Computed values

According to r2SCAN, BiNiLa3 (Pnma) has a shear modulus of elasticity of 15 GPa and a tensile modulus of 41 GPa. At the PBEsol level, Ta2Zr2C3As (P63/mmc) shows a net magnetic moment μ of 0.00 Bohr magnetons per atom.